Within DFT-HSE06, Sr2Zn2BiAsF2 (Imma) (remark: doubtful: the cell and its end members may not have kept one structure) is found to have an energy of mixing from SrZnBiF and SrZnAsF in the P4/nmm structure of 17.07 meV/atom.